Calculated properties

RuRh4Al5(110) surface (space group P4/mmm, #123), 8.4 Å thick film by optB88-vdW (remark: doubtful: it includes the strain energy of another functional's geometry) → surface energy 2.10 J/m²
Au5Al(10-10) surface (space group P-62m, #189), 4.3 Å thick film by r2SCAN (remark: doubtful: it includes the strain energy of another functional's geometry) → surface energy 0.99 J/m²
MgPt2Si2 (space group C2/m), (010) surface, 13.7 Å film by HSE06 (remark: doubtful: it includes the strain energy of another functional's geometry) → surface energy 2.07 J/m²
FePt3Cu2(010) surface (space group Cmmm, #65), 17.5 Å thick film by r2SCAN → surface energy 2.10 J/m²
NiAl4(110) surface (space group I4/mmm, #139), 3.9 Å thick film by MACE-MPA-0 (machine-learned potential) → surface energy 1.17 J/m²
HgGa4As4S(11-20) surface (space group R3m, #160), 4.0 Å thick film by PBEsol (remark: doubtful: the cells may differ in a second way, such as a distortion that only some of them made, so their differences needn't come from the stated change) → surface energy 0.45 J/m²
Ca2PtPd(110) surface (space group Fm-3m, #225), 9.7 Å thick film by PBEsol → surface energy 0.87 J/m²
IrAsTe(001) surface (space group P213, #198), 12.3 Å thick film by PET-OMAD-S (machine-learned potential) → surface energy 1.15 J/m²
Mn2Pd6Ag(100) surface (space group C2/m, #12), 4.1 Å thick film by r2SCAN (remark: not the ground state) → surface energy 1.71 J/m²
Zr6AlN(11-20) surface (space group R-3, #148), 8.4 Å thick film by PBEsol → surface energy 1.90 J/m²
BaGa2Si2 (space group Cmcm), (110) surface, 11.9 Å film by BEEF-vdW (remark: doubtful: it includes the strain energy of another functional's geometry) → surface energy 0.82 J/m²
Rh4PtAl5(110) surface (space group P4/mmm, #123), 8.3 Å thick film by HSE06 (remark: doubtful: it includes the strain energy of another functional's geometry) → surface energy 1.87 J/m²
Zr2N2O(100) surface (space group I4/mmm, #139), 10.0 Å thick film by vdW-DF2 (remark: doubtful: it includes the strain energy of another functional's geometry) → surface energy 0.99 J/m²
BaCaCdSb2 (space group Cmc21), (100) surface, 4.7 Å film by WC (remark: doubtful: it includes the strain energy of another functional's geometry) → surface energy 0.77 J/m²
Rh5Ni4 (space group I4/mmm), (101) surface, 13.2 Å film by r2SCAN → surface energy 2.41 J/m²
InGa3N2Sb2 (space group Cm), (010) surface, 7.6 Å film by r2SCAN → surface energy 0.34 J/m²
CaBi2O4 (space group C2/m), (110) surface, 13.3 Å film by vdW-DF-C09 → surface energy 0.93 J/m²
PtNi6(11-20) surface (space group R-3m, #166), 3.8 Å thick film by r2SCAN (remark: doubtful: it includes the strain energy of another functional's geometry) → surface energy 2.24 J/m²
ScIr2Ga4 (space group R-3m), (0001) surface, 6.9 Å film by r2SCAN+D3(BJ)+SOC → surface energy 1.76 J/m²
SnSe(110) surface (space group I4/mmm, #139), 12.1 Å thick film by r2SCAN → surface energy 0.15 J/m²
UBiTe(100) surface (space group P4/nmm, #129), 10.9 Å thick film by LDA (remark: doubtful: it includes the strain energy of another functional's geometry) → surface energy 0.90 J/m²
Ca2AgIn (space group Pmma), (100) surface, 10.5 Å film by HSE06 (remark: doubtful: it includes the strain energy of another functional's geometry) → surface energy 0.60 J/m²
Ba2Y2Bi2S(100) surface (space group I4/mmm, #139), 12.9 Å thick film by r2SCAN+SOC (remark: doubtful: it includes the strain energy of another functional's geometry) → surface energy 0.58 J/m²
ZrTa2N(100) surface (space group P4/nmm, #129), 8.2 Å thick film by r2SCAN → surface energy 2.67 J/m²